The reaction [C2H3O2]* + Ru(EtCp)2 → EtCp* + [C2H3O2]Ru(EtCp) (Ru(EtCp)2 = bis(ethylcyclopentadienyl)ruthenium) at a full inhibitor layer of acetic acid (bound by AcOH + NH2* → C2H3O2* + NH3; 4.3 per nm²), less one molecule per cell, on amorphous Si3N4 with 4.3 NH2 and 4.3 NH per nm² (1.16 nm² cell, gas at 10 Pa) was studied in transition-state theory on HSE06-D3(BJ)//r²SCAN+rVV10 (remark: not checked against measurements; from a constrained structure, not a true saddle; its edge-sharing tetrahedra may be unusually reactive; one patch of a glass that a learned potential made; the final products' energy is unknown; the slab has a lower form; with estimated vibrations), where its log10 of the net turnover frequency in s⁻¹ at 150 °C, neglecting competing reactions equals -55.6, its log10 of the net turnover frequency in s⁻¹ at 250 °C, neglecting competing reactions equals -45.2 and its log10 of the net turnover frequency in s⁻¹ at 350 °C, neglecting competing reactions equals -38.2.
fluorinated monoclinic HfO2(001), with 7.6 bridging F per nm², after adsorbing 5.7 HF per nm² (1.05 nm² cell) was studied in HSE06//r²SCAN+rVV10 (remark: a rebuilt layer, which a real surface needn't reach; the starting surface has a lower form), where its E_VBM − E_vac of the slab equals -8.74 eV and its CBM of the slab vs. vacuum equals -2.94 eV.
Within rev-vdW-DF2, the sublimation Ti2(C6H18N4Si)2(NMe2)4(s) → Ti2(C6H18N4Si)2(NMe2)4(g) (C6H18N4Si has SMILES CN(C)[Si]([N-2])(N(C)C)N(C)C) (molecular crystal, space group P-1, 1 formula unit per primitive cell) (remark: this method missed its lab check on differences between like compounds; this functional's sublimation energies depend on the pseudopotentials) is found to have a sublimation energy at 0 K without ZPE of 164.2 kJ mol⁻¹, an enthalpy of sublimation at 298 K of 161.3 kJ mol⁻¹, an energy cost of breaking up the lattice into free molecules without geometry relaxation of 181.5 kJ mol⁻¹ and an intramolecular energy change on going from the crystal conformation to the relaxed gas-phase conformation of -17.4 kJ mol⁻¹.
Within r²SCAN + T-matrix and Boltzmann transport, Na on Si's site in 4H-SiC (P63mc) (4H polytype, quasi-cubic (k) Si site, neutral, 3 unpaired electrons, 1e20 defects/cm³) (remark: this method missed its lab check; leaves out scattering by the defect's spin or reorientation; the change in the bonds probably reaches beyond the atoms calculated) is found to have a mode-averaged phonon scattering rate at 2 THz due solely to defect-induced mass disorder of 0.0023 ns⁻¹, a mode-averaged phonon scattering rate at 3 THz due solely to defect-induced mass disorder of 0.012 ns⁻¹, a mode-averaged phonon scattering rate at 4 THz due solely to defect-induced mass disorder of 0.040 ns⁻¹, a mode-averaged phonon scattering rate at 6 THz due solely to defect-induced mass disorder of 0.23 ns⁻¹, a mode-averaged phonon scattering rate at 8 THz due solely to defect-induced mass disorder of 1.3 ns⁻¹ and a mode-averaged phonon scattering rate at 12 THz due solely to defect-induced mass disorder of 7.7 ns⁻¹.
Within r²SCAN-D4/SMD//B3LYP-D4, Si(OH)2F-OSiH3 + NH4⁺/F⁻ (aqueous Si–O cleavage, SiO2 cluster model) (3 further explicit waters, etchant at 1 mol/L, its parts already together, associative path) (remark: this method missed its lab check) is found to have a largest free energy barrier at 25 °C measured from the reactants or any preceding minimum of 51.4 kJ mol⁻¹ and a log10 k (Eyring, per bond, k in s⁻¹, 25 °C, 1 M preassociated etchant) of 3.8.
Within optB88-vdW//rev-vdW-DF2, RuO2/Ru(10-15) (remark: the same calculation in rev-vdW-DF2 missed its lab check on binding energies) is found to have a harmonic-oscillator adsorption free energy at 10 Pa, 200 °C of -5.04 eV, a harmonic-oscillator adsorption free energy at 10 Pa, 300 °C of -4.77 eV and a harmonic-oscillator adsorption free energy at 10 Pa, 400 °C of -4.49 eV.
the elementary step C2H4* + * → CH2CH* + H* on Mo3Si(110) with Si termination was studied in rev-vdW-DF2 (remark: this method missed its lab check), where its activation energy (E_a) relative to the adsorbed reactant state equals 0.66 eV and its transition-state energy relative to the gas-phase reactant equals -0.15 eV.
An O atom (bonded to 4 Zn; 2.72 Å from the defect) at interstitial H (charge +1; as a hydroxyl; nearest metals Zn at 2.3 Å, Zn at 2.4 Å, Zn at 2.5 Å, Zn at 2.6 Å and In at 2.7 Å) in amorphous In-Ga-Zn oxide (In:Ga:Zn = 1:1:4) was studied in DFT (r2SCAN) (remark: not checked against measurements; a learned potential made the glass; without the cell's charged background, about 0.2 eV higher per unit of positive charge; with the core hole its sign may differ), where its initial-state ΔBE(O 1s) vs. the O mean in the defect-free film equals -0.25 eV and its change in the atom's initial-state O 1s binding energy on introducing the defect equals 0.05 eV.
the gas-phase ligand exchange SiH2I2 + Zn(C2H5)2 → SiH2ICH2CH3 + Zn(C2H5)I was studied in transition-state theory with Eckart tunneling on PBE0-D3(BJ)//ωB97X-D3(BJ) (remark: not checked against measurements), where its common logarithm of the high-pressure limiting rate coefficient in cm³ molecule⁻¹ s⁻¹ at 100 °C equals -23.4, its common logarithm of the high-pressure limiting rate coefficient in cm³ molecule⁻¹ s⁻¹ at 200 °C equals -21.9, its common logarithm of the high-pressure limiting rate coefficient in cm³ molecule⁻¹ s⁻¹ at 300 °C equals -20.8 and its common logarithm of the high-pressure limiting rate coefficient in cm³ molecule⁻¹ s⁻¹ at 400 °C equals -20.1.
Within PBEsol on r²SCAN+rVV10 geometries, rocksalt-structured MgO ((001) film clamped to the lattice of TiN, space group I4/mmm, pseudocubic axes a ≤ b) (remark: not checked against measurements; functionals give different space groups) is found to have an average Born effective charge of Mg along the a axis of 1.97 e, an average Z*_bb(Mg) of 1.97 e, a mean magnesium Born dynamical charge along c of 1.96 e, an average Born effective charge of O along the a axis of -1.97 e, an average Z*_bb(O) of -1.97 e and a mean oxygen Born dynamical charge along c of -1.96 e.
Within HSE06 on r²SCAN geometries, an O atom (bonded to 2 Ga and 1 Zn; 3.11 Å from the defect) at an O vacancy (charge +2; the missing O was bonded to 1 Ga and 2 Zn; nearest metals Ga at 2.5 Å, Zn at 2.8 Å, Zn at 2.9 Å, In at 3.0 Å and Ga at 3.7 Å) in amorphous InGaZnO4 of low density (4.75 g/cm³) (remark: such values missed their lab check; a learned potential made the glass) is found to have a C_Q(¹⁷O) of 6.42 MHz.
the aqueous conversion of [Fe(C2H3O2)(OH)(H2O)4]⁺ (octahedral, sextet, ligand bound by 1 carboxyl O) to [Fe(C2H3O2)(OH)(H2O)3]⁺ (octahedral, sextet, ligand bound by 2 carboxyl O) (balanced by liquid water; ligand, in any protonation state: acetate) was studied in r²SCAN-D4/SMD//B3LYP-D4 with no outer waters (remark: not checked against measurements), where its standard free energy change ΔG° at 25 °C equals 0.3 kJ mol⁻¹.
Within transition-state theory on r²SCAN+rVV10, the reaction [C4H9O3P]H* + Ru(EtCp)2 → [C4H9O3P]Ru(EtCp)* + EtCpH (Ru(EtCp)2 = bis(ethylcyclopentadienyl)ruthenium) at a full inhibitor layer of butylphosphonic acid (bound by BuPO3H2 → PC4H10O3* + ½ H2; 5.4 per nm²) on clean (111) facet of Cu (1.48 nm² cell, gas at 10 Pa) (remark: not checked against measurements; from a constrained structure, not a true saddle; with estimated vibrations) is found to have a lg(A/s⁻¹) for the forward reaction of the adsorbed reactant, T = 250 °C of 13.9 and a log10 of the rate constant from the adsorbed state in s⁻¹ at 250 °C of -51.9.
the gas-phase reaction HN(CH3)2 + cyclo[OSiH2OSiH2] → CH3N(CH3)SiH2OSiH2OH (second reactant: a molecular model of a siloxane ring of two Si; surface modeled: silica) was studied in ωB97M-V//ωB97X-D3(BJ), where its Eckart tunneling correction factor for the highest transition state at 100 °C equals 1, its Eckart tunneling correction factor for the highest transition state at 200 °C equals 1, its Eckart tunneling correction factor for the highest transition state at 300 °C equals 1 and its Eckart tunneling correction factor for the highest transition state at 400 °C equals 1.
Within hybrid DFT (HSE06), one added water molecule (whole or as two hydroxyls) in amorphous Ga-Zn oxide (Ga:Zn = 5:1) (at a site beside a void where it rests at charge 0 as two hydroxyls, with O bonded to Ga at 1.93 Å, Ga at 2.11 Å, Ga at 2.11 Å, and O bonded to Ga at 1.93 Å, Ga at 1.97 Å) (remark: a learned potential made the glass; not checked against measurements, and a related check on crystals missed; one site in one model) is found to have a dissociation energy ΔE_diss (intact molecule → two hydroxyls) of -0.17 eV.
Within r²SCAN+SOC + Boltzmann transport with a constant mean free path, tetragonal YCu2Ge2 (I4/mmm) (r2SCAN structure) (remark: the same calculation in r2SCAN missed its lab check) is found to have an ordinary R_H at 295 K (H ∥ a, low-field limit, negative if electron-like) of 4.39 ×10⁻¹⁰ m³/C, an ordinary weak-field Hall coefficient at 295 K with the field along the c axis (negative for electron-like carriers) of 1.59 ×10⁻¹⁰ m³/C and an ordinary Hall effect (OHE) coefficient averaged over orientations at 295 K (weak field, negative for electrons) of 3.46 ×10⁻¹⁰ m³/C.
Within r²SCAN+rVV10, wurtzite GaN with In on 33.3% of the cation sites ((0001) film at +2% biaxial strain, one quasi-random Ga32In16N48 cell) is found to have an effective number of nearest neighbors of Ga of 4.0, a mean bond length around Ga of 1.979 Å, an effective number of nearest neighbors of In of 4.0, a mean bond length around In of 2.150 Å, an effective number of nearest neighbors of N of 3.8 and a mean bond length around N of 2.019 Å.
Within ωB97M-V//ωB97X-D3(BJ), the gas-phase dissociative ionization e⁻ + Ru(allyl)Br(CO) → RuBr(CO) + allyl⁺ + 2 e⁻ (remark: not checked against measurements; a ground state's spin is unsure) is found to have a thermochemical reaction threshold ΔE(0 K) of 11.17 eV.
O at an interstitial site in a-In2O3 (at a site where it rests at charge 0 as a peroxide ion, with O bonded to In at 2.13 Å, In at 2.32 Å, and O bonded to In at 2.18 Å, In at 2.20 Å, In at 2.47 Å) was studied in HSE06 (relaxed in HSE06) (remark: a learned potential made the glass; not checked against measurements, and a related check on crystals missed; one site in one model), where its correlation energy U equals 0.23 eV.
An O atom (bonded to 4 Ga; to 3 Ga without the defect; 3.63 Å from the defect) at interstitial H (charge -1; as H on metal; nearest metals Ga at 1.7 Å, Ga at 1.8 Å, Ga at 2.3 Å, Ga at 2.8 Å and In at 3.3 Å) in In-Ga-O in the amorphous phase (In:Ga at. ratio 1:5) was studied in LAK on r²SCAN geometries (remark: such values missed their lab check; a learned potential made the glass; usually not the lowest form at this charge), where its C_Q(¹⁷O) equals 1.98 MHz.
Within rev-vdW-DF2, SiN(CH3)2 on the Si-terminated (111) surface of CoSi2 is found to have a net Bader charge of the adsorbate of 0.34 e, an adsorption-induced work function change at a coverage of one adsorbate per 1.12 nm² of -0.71 eV and a highest adsorbate normal-mode frequency (harmonic approximation) of 3001 1/cm.
Within r²SCAN+rVV10, the reaction [C5H13O2Si]* + Ru(dmbd)(CO)3 → [C5H13O2Si]Ru(dmbd)(CO)2* + CO (Ru(dmbd)(CO)3 = tricarbonyl(2,3-dimethylbutadiene)ruthenium) at a full inhibitor layer of trimethoxy(propyl)silane (bound by Si(nPr)(OMe)3 + H* → SiC5H13O2* + CH4O; 2.8 per nm²), less one molecule per cell, on amorphous SiO2 with 4.1 OH per nm² (1.45 nm² cell) (remark: an unconfirmed saddle; one patch of a glass that a learned potential made; the slab has a lower form) is found to have a q_B(reacting O, TS) from Bader charge analysis of -1.41 e, a q_B(reacting Ru, TS) from Bader charge analysis of 0.87 e and a q_B(reacting C, TS) from Bader charge analysis of 1.08 e.
the isolated neutral Ar–Mn diatomic system (lowest electronic state found, head-on collision, by centre-of-mass energy) was studied in scalar-relativistic MP2 (remark: not checked against measurements), where its distance of closest approach r_0 at E = 1000 eV equals 0.4805 Å and its distance of closest approach r_0 at E = 3000 eV equals 0.3212 Å.
Within ωB97M-V//ωB97X-D3(BJ), the electron-induced heterolytic cleavage LaCl2I → LaClI⁺ + Cl⁻ in the gas phase (remark: not checked against measurements) is found to have a thermochemical reaction threshold ΔE(0 K) of 7.70 eV.
the reaction SiH3* → SiH2* + H* on Si-terminated C49-TiSi2(021) (axes a < c < b) was studied in rev-vdW-DF2 (remark: this method missed its lab check), where its activation energy (E_a) relative to the adsorbed reactant state equals 0.55 eV.
Within scalar-relativistic CCSD(T), the isolated neutral Zr–Tc diatomic system (lowest electronic state found, relative to the separate atoms) (remark: not checked against measurements; less sure, as one determinant describes the pair poorly) is found to have an E_int at R = 0.45 Å of 3503.5 eV, an E_int at R = 0.5 Å of 2513.6 eV, an E_int at R = 1.5 Å of 7.858 eV, an E_int at R = 1.6 Å of 1.775 eV, an E_int at R = 1.8 Å of -3.181 eV and an E_int at R = 2 Å of -3.775 eV.
the gas-phase dissociation Ga(EtCp)Me → GaMe + EtCp was studied in r²SCAN-D4//ωB97X-D3(BJ) (remark: not checked against measurements), where its 0 K bond dissociation energy equals 1.28 eV.
Within r²SCAN+rVV10, single Rh atom on freestanding pristine monolayer 1T-TiS2 (remark: not checked against measurements) is found to have a through-plane migration barrier across the sheet from the landing site of 1.69 eV.
Within PBE0-D3(BJ)//ωB97X-D3(BJ), the reaction of TiBr4 with SiHCl3 to form Ti(SiCl3)Br3 and HBr in the gas phase (remark: not checked against measurements) is found to have a ΔH_r(T = 298 K) of 147.4 kJ mol⁻¹.
Within ωB97M-V//PBE0-D3(BJ), the gas-phase reaction Pt(MeCp)(CH3)3 → Pt(CH3)2 + cyclo[C(CH3)CH(CH3)CHCHCH] (remark: this method missed its lab check on main-group barriers) is found to have a single-step activation enthalpy at 298 K of 195.4 kJ mol⁻¹.
Within optB86b-vdW, a vdW trilayer of MoS2 (AbA, bottom), WS2 (CaC, middle) and MoS2 (AcA, top) (sites lettered from the bottom, anions in capitals, strained to a common lattice) (remark: not checked against measurements) is found to have a lattice constant of 3.164 Å, a binding energy per pair of adjacent layers of 25.15 meV/Å², an electrostatic potential of the top vacuum region relative to the bottom one of 58.7 mV and an OOP 2D polarization (positive when pointing up) of 0.520 pC/m.
the reaction OsO2Cl(g) → OsOCl(g) + O(g) was studied in CCSD(T)//ωB97X-D3(BJ) (remark: not checked against measurements; some of this molecule's thresholds have a large triples correction; includes a large, rough spin-orbit shift), where its 0 K bond dissociation energy equals 5.95 eV.